Simulation summary

With r²SCAN+SOC, we obtain for Ba2Al3Si [P-6m2] (at the lattice parameters of Ba2Ga3Si) a density of states N(E) averaged over approximately E_F ± 0.2 eV of 0.623 states/eV per atom.

With r²SCAN+SOC, we obtain for MgMo2Au3 [P4/mmm] a density of states N(E) averaged over approximately E_F ± 0.2 eV of 0.619 states/eV per atom.

Calculations on Sc3Co2Ga [P4/mmm] (-3.6% uniaxial strain along [001], other dimensions held) with optB86b-vdW yield a density of states N(E) averaged over approximately E_F ± 0.2 eV of 0.508 states/eV per atom, a spin polarisation near the Fermi level of 23.65 % and a largest local magnetic moment (spin contribution) of 0.590 μB.

Calculations on PtTe [P42/mmc] with PBEsol yield a density of states N(E) averaged over approximately E_F ± 0.2 eV of 0.126 states/eV per atom, a polarization-averaged intraband plasma energy of 1.533 eV, an in-plane Drude plasma frequency of 1.204 eV, a bare c-axis plasma frequency ω_p,c of 2.038 eV, a mean ρ_0 × λ over crystal directions of 105.7 10⁻¹⁶ Ω m² and a (ρλ)_ab of 156.6 10⁻¹⁶ Ω m².

Calculations on CaIrRuGe2 [I-4m2] with vdW-DF3-opt1 yield a density of states N(E) averaged over approximately E_F ± 0.2 eV of 0.488 states/eV per atom.

Calculations on ordered Sn0.5Ge2.5Pb [R3m] with HSE12 yield a density of states N(E) averaged over approximately E_F ± 0.2 eV of 0.219 states/eV per atom.

Calculations on C15 ZrCo2 [Fd-3m] (-0.8% uniaxial strain parallel to [001]) with WC yield a density of states N(E) averaged over approximately E_F ± 0.2 eV of 1.260 states/eV per atom.

With r2SCAN, we obtain for HfNb3CN3 [P3m1] (on the lattice of HfZr3CN3) a density of states N(E) averaged over approximately E_F ± 0.2 eV of 0.354 states/eV per atom.